When 4H-SiC:Al ([Al] = 10^18 cm⁻³, growth temperature 1900 °C, anion share 0.8) is calculated with our DFT code (r²SCAN) (remark: in holes, at the solubility limit), the log10 of the doping limit per cm³ is 20.34.

We ran VASP (PBEsol with hybrid band edges) on Ge, doped with 10^20.27 cm⁻³ Ga, grown at 720 °C (remark: in holes, at the solubility limit) and found that its log10 of the doping limit per cm³ is 20.51.